Crystal, Space group, System, Theory, Remark, Result
YIrGe(010) slab, No. 62, 4.3-Å-thick slab, rev-vdW-DF2, -, density of states within about 0.2 eV of the Fermi level 0.798 states/eV per atom
Y₃ZnGa₃Ge₂(10-10) slab, No. 189, 12.2-Å-thick slab, HISS, -, density of states within about 0.2 eV of the Fermi level 0.274 states/eV per atom
CaSn₂Bi₂(10-11) slab, No. 166, 3.9-Å-thick slab, DFT-r2SCAN, -, density of states within about 0.2 eV of the Fermi level 0.588 states/eV per atom
Ni₆Cu₃Sn₂Sb(10-10) slab, No. 164, 3.6-Å-thick slab, DFT-PBEsol, -, density of states within about 0.2 eV of the Fermi level 0.676 states/eV per atom
Ni2Zr3Ge4, C2/m, "(010) surface, 8.0 Å film", DFT-HSE06, -, density of states within about 0.2 eV of the Fermi level 0.302 states/eV per atom
MgLaAgIn(110) slab, No. 216, 5.1-Å-thick slab, DFT-r2SCAN, -, density of states within about 0.2 eV of the Fermi level 0.995 states/eV per atom
MgLaCu₂Ga₂(10-10) slab, No. 164, 11.0-Å-thick slab, r2SCAN+SOC, -, density of states within about 0.2 eV of the Fermi level 0.613 states/eV per atom
UAsS(100) slab, No. 129, 9.5-Å-thick slab, DFT (LDA), -, density of states within about 0.2 eV of the Fermi level 1.994 states/eV per atom; spin polarisation near the Fermi level 80.65 %; largest spin moment on one atom 1.919 μB
MgWRh₂(110) slab, No. 123, 6.1-Å-thick slab, r2SCAN+SOC, -, density of states within about 0.2 eV of the Fermi level 0.629 states/eV per atom
Cr₂RhN(11-20) slab, No. 160, 4.0-Å-thick slab, DFT-PBEsol, -, density of states within about 0.2 eV of the Fermi level 1.365 states/eV per atom
SrPdP, P63/mmc, "(11-20) surface, 6.1 Å film", r2SCAN+SOC, -, density of states within about 0.2 eV of the Fermi level 0.863 states/eV per atom
MnSn(10-11) slab, No. 191, 4.2-Å-thick slab, DFT-PBEsol, doubtful, density of states within about 0.2 eV of the Fermi level 0.978 states/eV per atom; spin polarisation near the Fermi level -43.85 %
RuZn₂Si(10-10) slab, No. 194, 3.4-Å-thick slab, DFT-r2SCAN, doubtful, density of states within about 0.2 eV of the Fermi level 0.401 states/eV per atom
CrPdAs(001) slab, No. 62, 7.5-Å-thick slab, DFT-r2SCAN, -, density of states within about 0.2 eV of the Fermi level 0.521 states/eV per atom; spin polarisation near the Fermi level 28.42 %; largest spin moment on one atom 3.594 μB
Hf3CSb, Cmcm, -, rev-vdW-DF2, -, density of states within about 0.2 eV of the Fermi level 0.415 states/eV per atom
Ti₄MoIr₃, No. 139, -, r2SCAN+SOC, -, density of states within about 0.2 eV of the Fermi level 0.506 states/eV per atom